| Crystal | Space group | System | Method | Remark | Result | measured |
|---|---|---|---|---|---|---|
| orthorhombic gadolinium scandate | - | - | PBE | - | hole mass (harmonic mean over directions) 1.054 m_e; largest spin moment on one atom 6.776 μB | - |
| Li2AsPS6 | Cm, no. 8 | +2% isotropic strain within the (100) plane | GLLB-SC | doubtful | hole mass (harmonic mean over directions) 1.323 m_e | - |
| TaBiBa2O6 | R-3, no. 148 | -2% isotropic strain within the (0001) plane | r2SCAN | - | hole mass (harmonic mean over directions) 0.396 m_e | - |
| CsRbTeI6 | F-43m | +1.5% uniaxial strain along [001] | LDA | doubtful | hole mass (harmonic mean over directions) 0.677 m_e | - |
| HfAl2BaO6 | P4/mmm, no. 123 | 5 GPa | PBE | doubtful | hole mass (harmonic mean over directions) 2.180 m_e | - |
| Ti2PbCaO6 | P4mm, no. 99 | - | PBEsol | - | hole mass (harmonic mean over directions) 0.794 m_e | - |
| LiBiO3 (lithium bismuthate) | R-3c, no. 167 | - | revTPSS | doubtful | hole mass (harmonic mean over directions) 2.712 m_e | - |
| PdTe2 (palladium ditelluride) | - | free-standing 2D crystal, in-plane strain: +1%, biaxial | r2SCAN | - | hole mass (harmonic mean over directions) 0.966 m_e; energy relative to the unstrained cell 1.540 meV/atom; mean in-plane stress, positive in tension 0.395 N/m | - |
| Sn3CdO4 | P4mm, no. 99 | - | LDA | - | hole mass (harmonic mean over directions) 0.907 m_e | - |
| GaAlGd2O6 | Cm, no. 8 | - | PBEsol | doubtful | hole mass (harmonic mean over directions) 0.925 m_e | - |
| Ti2Si3C5 | P3m1, no. 156 | 8 GPa | PBE | - | hole mass (harmonic mean over directions) 1.627 m_e | - |
| In3BP4 | P-43m | - | PBE | doubtful | hole mass (harmonic mean over directions) 0.508 m_e | - |
| ZnMg3Se4 | P3m1, no. 156 | - | PBE | - | hole mass (harmonic mean over directions) 0.430 m_e | - |
| SnCP2H5I3 | Amm2, no. 38 | - | r2SCAN | - | hole mass (harmonic mean over directions) 0.790 m_e | - |
| Mo2S3Te | Pmn2_1, no. 31 | - | r²SCAN+D3(BJ) | - | hole mass (harmonic mean over directions) 0.939 m_e | - |
| Na3As-type sodium antimonide | - | -0.75% isotropic strain within the (0001) plane | PBEsol | - | hole mass (harmonic mean over directions) 0.193 m_e; energy relative to the unstrained cell 1.070 meV/atom; mean in-plane stress, positive in tension -0.461 GPa | - |
| tetragonal calcium titanium oxide | I4/mcm, no. 140 | uniaxially strained by -1% along [110] | PBEsol | doubtful | hole mass (harmonic mean over directions) 1.938 m_e | - |
| KNaH2Te2 | Pm | +3.6% uniaxial strain along [010], other dimensions held | GLLB-SC | - | hole mass (harmonic mean over directions) 0.867 m_e | - |
| TiSiO4 (titanium orthosilicate) | P-42_1m, no. 113 | - | PBEsol | - | hole mass (harmonic mean over directions) 1.911 m_e | - |
| wurtzite aluminum antimonide | - | -1.5% isotropic strain within the (0001) plane | PBEsol | - | hole mass (harmonic mean over directions) 0.216 m_e; energy relative to the unstrained cell 5.100 meV/atom; mean in-plane stress, positive in tension -1.866 GPa | unstrained AlSb (F-43m): hole mass = 0.4 m_e |
| ZnPbSSe | P3m1, no. 156 | - | LAK | - | hole mass (harmonic mean over directions) 0.579 m_e | - |
| Ga2PAs | Cm, no. 8 | uniaxially strained by -1.6% along [001] | PBEsol | - | hole mass (harmonic mean over directions) 0.184 m_e; energy relative to the unstrained cell 1.883 meV/atom; uniaxial stress, positive in tension -1.666 GPa | - |
| Cd4SSeTe2 | Pm, no. 6 | 0.5 GPa | PBE | doubtful | hole mass (harmonic mean over directions) 0.458 m_e | - |
| BiSH | P4/nmm, no. 129 | - | LDA (VWN) | - | hole mass (harmonic mean over directions) 0.474 m_e | - |
| Ga6Al2P7As | P3m1 | - | r²SCAN+rVV10 | - | hole mass (harmonic mean over directions) 0.340 m_e | - |
| Mg4S2SeTe | P3m1, no. 156 | - | LDA | - | hole mass (harmonic mean over directions) 0.440 m_e | - |
| HfSnGeSi3N8 | Pm | - | PBE | doubtful | hole mass (harmonic mean over directions) 1.636 m_e | - |
| titania(B) | - | uniaxially strained by +2.4% along [010] | PBE | - | hole mass (harmonic mean over directions) 3.454 m_e; energy relative to the unstrained cell 4.650 meV/atom; uniaxial stress, positive in tension 5.247 GPa | unstrained TiO2 (anatase, I41/amd): hole mass = 0.8 m_e |
| TiBr2 (titanium dibromide) | - | free-standing 2D crystal, in the unit cell of ZrBr2 | r2SCAN | doubtful: the gap is so narrow that the bands may be inverted | hole mass (harmonic mean over directions) 4.306 m_e | - |
| InGaO3 | R32 | - | PBE | doubtful | hole mass (harmonic mean over directions) 2.226 m_e | - |
| SnHfSr3O7 | I4mm, no. 107 | - | PBE | - | hole mass (harmonic mean over directions) 1.353 m_e | - |
| ZnPb5S5Se | P2, no. 3 | - | PBEsol | doubtful | hole mass (harmonic mean over directions) 0.426 m_e | - |